DFT results

Calculations on Mg2V4O9 in C2/c with r²SCAN yield a theoretical whole band gap of the insulating spin of 3.95 eV.